Simulation summary

MgO [Fm-3m], B substitutional on Mg (B_{Mg}), charge 0, spin 1/2, about C3v symmetry, nucleus: O with 5 Mg at 1.96 to 2.06 Å, 2.76 Å from the atom with the most spin, mean of 3 alike; DFT-HSE06; ¹⁷O isotropic hyperfine coupling constant -41.8 MHz; ¹⁷O anisotropic HFCC A_aniso (A∥ = A_iso + 2A_aniso) -4.64 MHz; oxygen-17 quadrupole coupling constant (QCC) 1.58 MHz; η 0.10; net unpaired spin inside the atomic Voronoi polyhedron 0.041 electrons; atomic s spin population ρs (PAW sphere) 0.005 electrons
aqueous reaction Si(NH2)3-NH2 + HF + CH3COOH (Si–N cleavage, silicon nitride cluster model), associative mechanism, 3 additional explicit waters, preformed etchant complex at 1 mol/L; LC-ωPBE-D3(BJ)/SMD//B3LYP-D4 (remark: this method missed its lab check; ωB97M-V's Si-N barriers are far below those from measured etch rates); Gibbs free energy barrier at 25 °C (largest rise from the reactants or any preceding minimum, including off-path minima) 44.1 kJ/mol; log10 of the per-bond transition state theory rate in s⁻¹ at 25 °C with 1 M preformed etchant complex 5.1
H3O⁺-assisted hydrolysis of Ga(OH)2(H2O)–PH2 (a cluster mimicking GaP) at the Ga–P bond in water, 1 further explicit water, etchant at 1 mol/L, hydrolysis; PBE0-D3(BJ)/SMD//B3LYP-D4 (remark: this method missed its lab check; includes the metal's uptake of water; the metal may hold too few waters; with so few waters the separated reactants lie too high, so the etchant seems too reactive); Gibbs free energy of association of the separated reactants into the reactant complex at 25 °C -26.7 kJ/mol; TS1 Gibbs energy minus the sum of the isolated reactant Gibbs energies (H transfer, T = 25 °C) 26.7 kJ/mol; Gibbs free energy of the intermediate (bond intact, no new ligand other than water on the metal) relative to the separated reactants at 25 °C -12.9 kJ/mol; Gibbs free energy of the product complex relative to the separated reactants at 25 °C -4.7 kJ/mol
thermal ALD of Al3Sc on Al/Sc-terminated Al3Sc(111) from ScCp2Cl, then AlCl3, then H2, doses: 10 Pa for 2 s then 100 Pa for 10 s then 100 Pa for 10 s, with 5 s purges; a mean-field microkinetic model on optB88-vdW//rev-vdW-DF2 (worse than guessing on published processes) (remark: this model missed its lab check; the model has no sink for the precursor's carbon, so any that stays limits growth; no growth of Al3Sc, with solid ScCl3 favoured; that may be false, as this functional puts deposition too far uphill); net Al GPC at 100 °C 0.00 atoms/nm²; net Sc GPC at 100 °C 0.00 atoms/nm²; net Al GPC at 300 °C -0.20 atoms/nm²; net Sc GPC at 300 °C -0.067 atoms/nm²